Calculations on a cubic ZnSe (100)/monoclinic HfSe3 (001) junction with r2SCAN+rVV10 yield a work of separation of 0.301 J m-2, a shortest interatomic distance across the interface of 2.96 angstrom and a potential step due to the interface dipole of 0.600 eV.
With HSE06 + SOC, we obtain for an AlP/GaP heterostructure (substrate: AlAs0.0625P0.9375(001)) a CBO (GaP relative to AlP) of 0.521 eV, a VBO (AlP relative to GaP) of -0.637 eV, a calculated energy gap of AlP of 2.23 eV and a calculated energy gap of GaP of 2.11 eV. Experimentally, the interface of AlP with GaP (zincblende) has a valence band offset of 0.55 eV (GaP's edge is the higher).
Calculations on Pm-3m YB6(111) on I-42d AgAlS2(103) with r2SCAN+rVV10 (remark: this method failed a lab check: work of separation) yield a work of separation of 1.07 J m-2.
Calculations on a trigonal Ag2BaS2 (10-11)/orthorhombic La3TaO7 (110) junction with r2SCAN+rVV10 yield a work of separation of 1.30 J m-2, a shortest interatomic distance across the interface of 2.45 angstrom and a potential step due to the interface dipole of 1.46 eV.